Simulation summary

Task: estimate the r²SCAN+U+rVV10 result for Fe₂OCl₄ (C2/m, monoclinic).
Answer: volumetric mass density 3.13 g cm⁻³